1. polar orthorhombic (Pca21) ZrO2 with Mg on 9.38% of the cation sites and compensating vacancies on 4.69% of the O sites, fully relaxed, one Zr29Mg3O61 SQS, lowest unconstrained polarization switching pathway found for 32 f.u.: HSE06 on r2SCAN+rVV10 geometries (remark: a more distorted form of the stress-free polar phase is lower) calculated E_g (at the transition state) 5.1 eV